Within DFT (PBEsol), AuIr2Zr [P4/mmm, tetragonal] is found to have a C13 of 199.7 GPa, a C33 of 379.1 GPa, a C44 of 150.6 GPa, a Poisson's ratio (Hill) of 0.292, a polycrystalline P-wave velocity of 4.893 km s⁻¹ and a vt (polycrystal) of 2.653 km s⁻¹.